{"compound": "Zn2BN2Cl", "space_group": "C2/c", "method": "DFT (r2SCAN)", "mean distance from the Zn site to its 3 nearest neighbours [Å]": 2.026}